First-principles data

1. near-interface Cu_Ga in an a-Al2O3/a-InGa3Zn2O8 stack, d = 0.4 Å from interface 1 into a-InGa3Zn2O8, local coordination 4 × O: r2SCAN (remark: one site in one model; one charge is only metastable; the glass itself may hold the carrier; includes a wider rearrangement of the stack) thermodynamic charge-state transition energy (+1/0) measured from the valence band top of amorphous InGa3Zn2O8 -0.83 eV
2. V_O + 2 F near the a-HfO2/a-InGa3Zn2O8 interface, distance from interface 2 into the amorphous HfO2: 0.1 Å: HISS (remark: one site in one model; a metastable level in HSE06; includes a wider rearrangement of the stack; involves a charge at which the stack's own anions bond to each other; the same calculation in HSE06 missed its lab check) thermodynamic charge-state transition energy (+2/+1) measured from the valence band top of amorphous InGa3Zn2O8 1.73 eV